Relaxed structures from a DFT study of Pb on Si's site at the perfect screw dislocation in Si (Fd-3m)

They can include metastable forms and reference structures, such as a clean host or a free molecule. Learned potentials proposed many of the starting structures, and made any amorphous part.

The defect in the dipole's cell (PbSi575, charge -2), relaxed in r2SCAN:
576
Lattice="20.3435 -18.8596 1.9249 19.8426 18.8596 -1.9245 0 0 15.3992" pbc="T T T"
Si 28.89 9.818 -0.952
Si 13.287 8.965 -0.693
Si 26.654 9.081 -0.734
Si 13.28 6.61 -0.627
Si 15.508 9.77 -0.555
Si 24.416 13.01 -0.576
Si 17.763 5.875 -0.464
Si 24.436 5.928 -0.533
Si 19.982 6.682 -0.453
Si 19.976 9.038 -0.495
Si 22.197 9.844 -0.537
Si 15.511 12.127 -0.524
Si 22.194 12.202 -0.486
Si 17.729 12.932 -0.447
Si 17.789 3.522 -0.323
Si 17.713 15.287 -0.314
Si 19.922 16.105 -0.292
Si 13.566 -0.451 0.049
Si 15.732 0.365 -0.03
Si 39.06 0.385 0.015
Si 19.851 18.456 -0.039
Si 5.595 0.446 0.083
Si 28.788 0.525 0.307
Si 13.502 -2.809 0.362
Si 5.481 2.789 0.363
Si 34.52 3.471 0.399
Si 26.792 -2.707 0.468
Si 32.301 2.647 0.527
Si 11.317 -3.696 0.647
Si 7.714 3.511 0.611
Si 11.304 -6.016 0.722
Si 7.708 5.886 0.702
Si 29.141 -6.675 0.819
Si 30.015 6.673 0.853
Si 30.02 9.032 0.925
Si 9.053 -6.683 1.045
Si 9.924 6.655 1.047
Si 9.926 9.02 0.963
Si 31.376 -5.952 1.147
Si 31.453 -3.61 1.08
Si 27.741 3.701 1.236
Si 27.759 6.016 1.167
Si 12.162 9.764 1.188
Si 25.546 9.851 1.24
Si 12.201 2.682 1.348
Si 14.409 5.845 1.343
Si 25.547 12.215 1.301
Si 6.766 -2.661 1.377
Si 16.632 6.644 1.436
Si 23.323 6.707 1.404
Si 16.629 9 1.386
Si 23.32 9.064 1.371
Si 18.85 9.805 1.429
Si 14.39 12.908 1.39
Si 4.55 -3.486 1.5
Si 33.624 -2.811 1.502
Si 25.561 2.799 1.526
Si 14.423 3.487 1.49
Si 21.104 5.903 1.479
Si 18.845 12.16 1.472
Si 21.062 12.968 1.462
Si 10.281 -0.547 1.605
Si 18.912 2.735 1.634
Si 21.124 3.546 1.612
Si 21.038 15.321 1.604
Si 33.46 -0.467 1.825
Si 25.496 0.44 1.839
Si 23.331 -0.382 1.911
Si 2.197 0.418 1.911
Si 12.401 0.358 1.883
Si 18.985 0.385 1.901
Si 35.691 0.355 1.919
Si 16.779 -0.431 1.952
Si 6.672 -0.337 2.031
Si 19.153 -16.124 2.189
Si 21.362 -15.308 2.207
Si 21.269 -3.541 2.202
Si 16.828 -2.784 2.185
Si 23.478 -2.725 2.242
Si 21.339 -12.955 2.337
Si 19.084 -6.701 2.338
Si 21.302 -5.895 2.345
Si 14.616 -3.588 2.292
Si 35.652 2.703 2.274
Si 4.356 3.577 2.289
Si 16.876 -12.22 2.38
Si 23.556 -12.156 2.41
Si 16.87 -9.861 2.429
Si 23.551 -9.803 2.438
Si 19.092 -9.057 2.383
Si 14.629 -5.942 2.423
Si 14.653 -13.025 2.473
Si 25.765 -6.659 2.501
Si 27.835 -3.551 2.485
Si 10.153 -2.769 2.515
Si 12.411 -9.086 2.627
Si 25.768 -9.006 2.572
Si 12.414 -6.737 2.633
Si 31.153 3.485 2.572
Si 27.992 -5.892 2.675
Si 8.811 2.869 2.656
Si 31.15 5.85 2.705
Si 28.78 0.607 2.846
Si 8.706 0.562 2.933
Si 28.893 9.83 2.904
Si 7.935 -5.865 3.035
Si 11.058 5.852 3.04
Si 32.515 -6.743 3.104
Si 28.887 2.907 3.084
Si 26.662 9.074 3.145
Si 7.946 -3.496 3.156
Pb 30.243 -2.71 3.185
Si 11.06 3.486 3.183
Si 13.284 6.635 3.227
Si 26.661 6.717 3.158
Si 13.28 8.996 3.163
Si 24.438 5.932 3.327
Si 15.508 9.778 3.296
Si 22.195 9.837 3.311
Si 15.506 12.134 3.329
Si 24.412 13 3.263
Si 34.72 -3.597 3.445
Si 17.757 5.868 3.384
Si 19.977 6.676 3.394
Si 19.973 9.032 3.352
Si 22.192 12.194 3.36
Si 17.725 12.939 3.405
Si 36.932 -2.786 3.549
Si 3.402 -2.716 3.481
Si 15.561 2.698 3.471
Si 17.778 3.512 3.522
Si 24.453 3.577 3.453
Si 17.704 15.296 3.539
Si 22.242 2.766 3.558
Si 19.914 16.108 3.561
Si 26.756 -0.34 3.712
Si 3.242 -0.377 3.825
Si 36.873 -0.433 3.792
Si 15.604 0.356 3.827
Si 22.288 0.415 3.827
Si 39.08 0.385 3.84
Si 19.832 18.458 3.834
Si 13.378 -0.458 3.929
Si 20.098 -0.403 3.855
Si 5.406 0.44 3.902
Si 32.526 0.397 3.888
Si 22.49 -16.092 4.107
Si 18.026 -15.346 4.146
Si 17.946 -3.57 4.124
Si 20.156 -2.755 4.1
Si 24.606 -3.486 4.242
Si 13.488 -2.802 4.21
Si 5.467 2.798 4.214
Si 18.001 -12.988 4.284
Si 24.683 -12.929 4.338
Si 20.221 -12.181 4.272
Si 20.215 -9.823 4.311
Si 22.438 -9.019 4.349
Si 15.752 -6.725 4.335
Si 22.433 -6.66 4.296
Si 17.97 -5.924 4.257
Si 26.821 -2.673 4.337
Si 30.37 -0.314 4.287
Si 34.536 3.514 4.26
Si 13.537 -12.236 4.443
Si 15.754 -9.081 4.369
Si 24.655 -5.851 4.385
Si 32.323 2.714 4.408
Si 26.908 -12.15 4.506
Si 13.535 -9.884 4.506
Si 26.91 -9.795 4.514
Si 11.257 -3.524 4.462
Si 7.653 3.684 4.496
Si 11.264 -5.898 4.558
Si 7.668 6.003 4.567
Si 29.145 -6.673 4.677
Si 30.02 6.654 4.696
Si 29.14 -9.036 4.757
Si 9.931 9.028 4.814
Si 30.018 9.017 4.77
Si 9.049 -6.667 4.903
Si 9.92 6.669 4.892
Si 31.411 -6.046 5.034
Si 27.801 5.892 5.041
Si 27.805 3.519 5.14
Si 12.167 9.758 5.075
Si 25.532 9.872 5.088
Si 31.521 -3.748 5.239
Si 6.775 -2.694 5.196
Si 12.211 2.651 5.225
Si 14.409 5.831 5.189
Si 16.63 8.998 5.234
Si 23.315 9.065 5.222
Si 25.533 12.225 5.153
Si 4.556 -3.503 5.337
Si 14.43 3.469 5.343
Si 21.097 5.905 5.328
Si 16.632 6.639 5.286
Si 23.315 6.709 5.254
Si 18.853 9.804 5.277
Si 18.85 12.161 5.318
Si 14.392 12.908 5.253
Si 21.07 12.971 5.309
Si 33.662 -2.813 5.413
Si 25.576 2.785 5.379
Si 21.048 15.328 5.448
Si 8.689 0.535 5.454
Si 18.904 2.735 5.479
Si 21.116 3.55 5.459
Si 33.67 -0.45 5.718
Si 6.571 -0.371 5.736
Si 18.964 0.384 5.727
Si 25.683 0.44 5.66
Si 16.774 -0.436 5.755
Si 23.457 -0.375 5.758
Si 2.196 0.417 5.808
Si 35.834 0.366 5.78
Si 12.299 0.325 5.876
Si 19.161 -16.124 6.033
Si 16.821 -2.785 6.026
Si 21.372 -15.312 6.053
Si 14.611 -3.593 6.136
Si 21.273 -3.531 6.063
Si 23.483 -2.717 6.113
Si 35.676 2.708 6.118
Si 4.353 3.578 6.145
Si 21.349 -12.956 6.185
Si 16.887 -12.2 6.233
Si 19.097 -9.046 6.236
Si 19.09 -6.692 6.192
Si 21.309 -5.886 6.198
Si 14.668 -12.996 6.333
Si 23.568 -12.152 6.259
Si 16.877 -9.846 6.281
Si 23.563 -9.796 6.287
Si 25.785 -6.65 6.347
Si 14.628 -5.947 6.264
Si 12.404 -9.086 6.45
Si 25.791 -9.014 6.416
Si 12.405 -6.729 6.436
Si 28.013 -3.5 6.373
Si 8.818 2.756 6.363
Si 31.131 3.486 6.449
Si 28.011 -5.864 6.533
Si 10.161 -2.879 6.506
Si 31.135 5.854 6.565
Si 30.375 -0.552 6.736
Si 28.89 9.816 6.747
Si 10.265 -0.573 6.782
Si 7.918 -5.861 6.893
Si 11.042 5.845 6.882
Si 32.515 -6.753 7.012
Si 7.915 -3.496 7.033
Si 30.259 -2.873 6.953
Si 11.027 3.478 7.004
Si 26.651 6.729 6.963
Si 13.293 8.951 7.012
Si 26.655 9.076 6.969
Si 28.917 2.759 7.083
Si 13.283 6.6 7.075
Si 15.51 9.767 7.146
Si 24.417 13.009 7.123
Si 17.764 5.874 7.235
Si 24.437 5.926 7.168
Si 19.982 6.681 7.246
Si 19.977 9.037 7.204
Si 22.198 9.844 7.162
Si 15.514 12.124 7.179
Si 22.195 12.202 7.213
Si 34.757 -3.597 7.328
Si 3.421 -2.718 7.322
Si 15.578 2.703 7.328
Si 24.447 3.571 7.297
Si 17.732 12.931 7.254
Si 36.954 -2.783 7.425
Si 22.234 2.766 7.4
Si 17.789 3.521 7.375
Si 17.727 15.286 7.395
Si 19.932 16.105 7.411
Si 32.418 0.334 7.6
Si 22.282 0.414 7.632
Si 13.565 -0.452 7.748
Si 3.371 -0.375 7.682
Si 20.076 -0.404 7.681
Si 26.666 -0.373 7.705
Si 36.881 -0.432 7.692
Si 15.731 0.363 7.669
Si 39.068 0.389 7.715
Si 19.856 18.457 7.661
Si 5.594 0.445 7.782
Si 20.143 -2.754 7.949
Si 22.485 -16.089 7.968
Si 18.042 -15.335 7.993
Si 17.934 -3.565 7.974
Si 28.776 0.545 8.024
Si 18.012 -12.98 8.132
Si 20.229 -12.176 8.118
Si 22.435 -6.663 8.144
Si 17.962 -5.92 8.107
Si 24.642 -3.506 8.081
Si 13.5 -2.81 8.06
Si 5.481 2.789 8.062
Si 34.529 3.478 8.1
Si 24.686 -12.927 8.196
Si 20.221 -9.821 8.158
Si 15.749 -9.078 8.221
Si 22.442 -9.019 8.197
Si 15.742 -6.722 8.187
Si 24.658 -5.864 8.233
Si 26.867 -2.701 8.213
Si 32.311 2.658 8.232
Si 13.524 -12.224 8.297
Si 11.315 -3.698 8.346
Si 7.713 3.51 8.309
Si 26.903 -12.129 8.402
Si 13.521 -9.861 8.356
Si 26.909 -9.777 8.39
Si 11.304 -6.017 8.421
Si 7.708 5.885 8.4
Si 29.149 -6.667 8.525
Si 29.146 -9.032 8.61
Si 30.015 6.672 8.554
Si 30.019 9.031 8.626
Si 9.053 -6.685 8.745
Si 9.924 6.652 8.745
Si 9.927 9.016 8.661
Si 31.365 -5.898 8.876
Si 27.75 3.687 8.95
Si 27.762 6.006 8.874
Si 12.164 9.757 8.884
Si 25.547 9.851 8.941
Si 31.359 -3.516 8.981
Si 12.201 2.68 9.047
Si 14.413 5.835 9.042
Si 25.547 12.215 9.001
Si 6.768 -2.661 9.075
Si 16.634 6.641 9.135
Si 23.323 6.707 9.103
Si 16.633 8.997 9.086
Si 23.32 9.064 9.071
Si 18.853 9.803 9.129
Si 14.388 12.908 9.089
Si 4.552 -3.487 9.197
Si 33.598 -2.804 9.233
Si 25.564 2.793 9.227
Si 14.424 3.48 9.19
Si 21.103 5.903 9.179
Si 18.849 12.158 9.172
Si 21.066 12.967 9.161
Si 10.281 -0.548 9.304
Si 18.911 2.736 9.334
Si 21.123 3.547 9.311
Si 21.048 15.321 9.303
Si 33.492 -0.462 9.536
Si 25.497 0.434 9.538
Si 23.332 -0.383 9.612
Si 2.201 0.419 9.61
Si 12.4 0.356 9.582
Si 18.983 0.386 9.601
Si 35.711 0.362 9.622
Si 16.776 -0.431 9.652
Si 6.672 -0.337 9.73
Si 19.157 -16.119 9.89
Si 21.367 -15.303 9.908
Si 21.274 -3.541 9.901
Si 16.821 -2.784 9.884
Si 23.486 -2.726 9.942
Si 21.345 -12.948 10.037
Si 19.084 -6.7 10.038
Si 21.303 -5.894 10.044
Si 14.611 -3.588 9.991
Si 35.655 2.705 9.976
Si 4.356 3.578 9.988
Si 16.88 -12.216 10.08
Si 23.563 -12.145 10.109
Si 16.872 -9.858 10.128
Si 23.564 -9.788 10.138
Si 19.094 -9.055 10.083
Si 14.627 -5.942 10.123
Si 14.657 -13.019 10.173
Si 25.789 -6.628 10.203
Si 10.153 -2.77 10.215
Si 12.41 -9.086 10.328
Si 25.785 -8.984 10.271
Si 12.412 -6.738 10.334
Si 28.04 -3.494 10.259
Si 31.154 3.486 10.272
Si 28.027 -5.862 10.388
Si 8.811 2.867 10.355
Si 31.15 5.85 10.407
Si 28.793 0.568 10.527
Si 8.706 0.561 10.633
Si 28.892 9.83 10.604
Si 7.935 -5.865 10.735
Si 11.058 5.849 10.738
Si 32.514 -6.751 10.795
Si 28.904 2.874 10.795
Si 26.662 9.074 10.846
Si 7.945 -3.496 10.855
Si 30.249 -2.764 10.909
Si 11.06 3.484 10.883
Si 13.287 6.625 10.922
Si 26.661 6.716 10.859
Si 13.286 8.984 10.852
Si 24.438 5.931 11.026
Si 15.51 9.776 10.993
Si 22.195 9.837 11.01
Si 15.508 12.132 11.024
Si 24.413 13.001 10.963
Si 34.727 -3.596 11.147
Si 17.757 5.867 11.084
Si 19.977 6.675 11.094
Si 19.974 9.031 11.053
Si 22.193 12.194 11.06
Si 17.727 12.937 11.102
Si 3.409 -2.716 11.179
Si 15.561 2.696 11.172
Si 17.777 3.511 11.222
Si 24.452 3.577 11.15
Si 17.718 15.294 11.232
Si 36.939 -2.787 11.251
Si 22.241 2.767 11.257
Si 19.924 16.108 11.257
Si 26.759 -0.34 11.414
Si 3.243 -0.376 11.525
Si 36.882 -0.434 11.494
Si 15.603 0.356 11.528
Si 22.287 0.417 11.525
Si 39.087 0.385 11.541
Si 19.835 18.457 11.536
Si 13.377 -0.458 11.63
Si 20.096 -0.403 11.553
Si 5.407 0.441 11.602
Si 32.5 0.355 11.572
Si 22.491 -16.091 11.807
Si 18.029 -15.343 11.848
Si 17.941 -3.57 11.82
Si 20.148 -2.755 11.792
Si 30.377 -0.547 11.839
Si 24.63 -3.491 11.927
Si 13.486 -2.802 11.911
Si 5.467 2.798 11.913
Si 18.003 -12.987 11.985
Si 24.684 -12.929 12.037
Si 20.223 -12.179 11.972
Si 20.217 -9.822 12.01
Si 22.44 -9.018 12.048
Si 15.75 -6.726 12.035
Si 22.434 -6.66 11.993
Si 17.967 -5.925 11.956
Si 26.85 -2.671 12.038
Si 34.517 3.488 11.961
Si 13.536 -12.239 12.143
Si 15.753 -9.082 12.069
Si 24.657 -5.854 12.084
Si 32.295 2.68 12.107
Si 26.908 -12.151 12.204
Si 13.534 -9.886 12.207
Si 26.91 -9.796 12.213
Si 11.255 -3.523 12.162
Si 7.653 3.683 12.195
Si 11.263 -5.898 12.258
Si 7.667 6.002 12.265
Si 29.149 -6.688 12.375
Si 30.018 6.654 12.396
Si 29.141 -9.047 12.456
Si 9.93 9.022 12.512
Si 30.017 9.017 12.47
Si 9.049 -6.666 12.603
Si 9.92 6.665 12.591
Si 31.403 -6.027 12.704
Si 31.425 -3.706 12.745
Si 27.802 5.887 12.739
Si 27.808 3.512 12.838
Si 12.168 9.753 12.751
Si 25.531 9.876 12.786
Si 6.777 -2.693 12.897
Si 12.21 2.651 12.925
Si 14.409 5.832 12.89
Si 16.63 8.998 12.934
Si 23.314 9.066 12.922
Si 25.533 12.228 12.852
Si 14.393 12.906 12.945
Si 4.558 -3.502 13.038
Si 14.43 3.471 13.044
Si 21.096 5.906 13.028
Si 16.632 6.639 12.986
Si 23.314 6.709 12.953
Si 18.853 9.804 12.977
Si 18.85 12.161 13.018
Si 21.07 12.971 13.009
Si 33.61 -2.818 13.076
Si 25.575 2.788 13.077
Si 21.049 15.328 13.149
Si 8.69 0.536 13.154
Si 18.903 2.736 13.179
Si 21.115 3.551 13.158
Si 33.664 -0.462 13.403
Si 6.572 -0.37 13.436
Si 18.964 0.384 13.426
Si 25.681 0.445 13.359
Si 16.774 -0.435 13.456
Si 23.455 -0.374 13.454
Si 2.197 0.416 13.509
Si 35.828 0.359 13.475
Si 12.3 0.326 13.577
Si 19.162 -16.125 13.734
Si 21.265 -3.534 13.747
Si 16.82 -2.785 13.725
Si 21.373 -15.313 13.754
Si 14.611 -3.593 13.836
Si 23.474 -2.72 13.785
Si 35.67 2.7 13.817
Si 4.353 3.576 13.844
Si 21.348 -12.958 13.885
Si 16.878 -12.212 13.933
Si 19.093 -9.052 13.934
Si 19.085 -6.696 13.89
Si 21.304 -5.89 13.894
Si 14.656 -13.014 14.033
Si 23.567 -12.155 13.959
Si 16.872 -9.855 13.98
Si 23.56 -9.8 13.987
Si 25.779 -6.659 14.045
Si 14.628 -5.947 13.963
Si 12.404 -9.087 14.15
Si 25.788 -9.02 14.115
Si 12.405 -6.729 14.136
Si 27.998 -3.511 14.073
Si 8.818 2.757 14.063
Si 31.121 3.481 14.147
Si 28.005 -5.876 14.226
Si 10.162 -2.878 14.208
Si 31.132 5.851 14.264
Si 30.362 -0.578 14.364
Si 10.266 -0.571 14.483
Si 7.918 -5.86 14.593
Si 30.258 -2.893 14.561
Si 11.042 5.847 14.582
Si 32.521 -6.761 14.676
Si 7.915 -3.495 14.735
Si 11.028 3.48 14.705
Si 26.648 6.735 14.657
Si 28.912 2.75 14.784
Si 34.752 -3.597 14.986
Si 3.422 -2.718 15.023
Si 15.578 2.706 15.03
Si 24.445 3.574 14.995
Si 36.952 -2.785 15.099
Si 22.234 2.766 15.098
Si 32.395 0.32 15.272
Si 22.282 0.414 15.33
Si 3.371 -0.375 15.383
Si 20.076 -0.404 15.38
Si 26.66 -0.367 15.403
Si 36.871 -0.437 15.389
Si 20.147 -2.754 15.643
Si 22.485 -16.09 15.668
Si 18.036 -15.34 15.692
Si 17.937 -3.566 15.671
Si 18.007 -12.987 15.831
Si 20.224 -12.182 15.817
Si 22.425 -6.671 15.842
Si 17.962 -5.922 15.806
Si 24.59 -3.518 15.756
Si 24.684 -12.93 15.896
Si 20.215 -9.827 15.857
Si 15.747 -9.081 15.92
Si 22.435 -9.026 15.896
Si 15.742 -6.724 15.886
Si 24.646 -5.875 15.927
Si 13.521 -12.229 15.996
Si 26.902 -12.133 16.102
Si 13.52 -9.864 16.055
Si 26.905 -9.783 16.09
Si 29.143 -9.038 16.309
